| formula | space group | method | longitudinal speed of sound in a polycrystal [km/s] | transverse speed of sound in a polycrystal [km/s] | elastic Debye temperature [K] |
|---|---|---|---|---|---|
| FeCo4Ni3 | Pmm2 | GGA-PBEsol | 6.380 | 3.413 | 518.4 |